Ni2In3 intermetallic (P-3m1), (0001) slab, t_film = 10.7 Å by r²SCAN (remark: doubtful: it includes the strain energy of another functional's geometry) => surface energy 1.18 J/m2
CoAl6 intermetallic (C2/m), (001) slab, t_film = 6.3 Å by optB88-vdW (remark: doubtful: it includes the strain energy of another functional's geometry) => surface energy 0.87 J/m2
karrooite (MgTi2O5), neutral magnesium vacancy, relative to the pure elements, supercell of 48 atoms by GGA-PBE => formation energy 8.92 eV
titanium aluminum oxide TiAl3O6 (R3) by GGA-PBEsol => largest spin moment on one atom 0.664 μB
Ni (Fm-3m), (111) surface, 5.9 Å film by PET-OMat-S (machine-learned potential) => surface energy 2.06 J/m2 [expt.: Ni (Fm-3m): mean surface energy 1.82 J/m²]
ordered Cd0.2Mg0.5Hg0.3S0.8Te0.1Se0.1 (Pm) by MACE-MPA-0 (machine-learned potential) => bulk modulus 46 GPa
MgCdZn2O4 (Amm2), (010) surface, 3.9 Å film by PET-OMAD-S (machine-learned potential) => surface energy 2.65 J/m2
InAlGa2P4 (Cm), (010) surface, 7.9 Å film by PBE+D3(BJ) => ionization potential 5.56 eV